Calculated properties

Crystal, Theory, Remark, Activation energy relative to the separately adsorbed reactants [eV]
elementary step CH3CNCH3* + O* → CH3NCCH2* + OH* on Ru(10-11), RPBE//rev-vdW-DF2, -, 1.34
the reaction Mo(CH2CHCH2)* + H* → Mo* + CH3CHCH2* on Mo(110), rev-vdW-DF2, this method missed its lab check, 1.21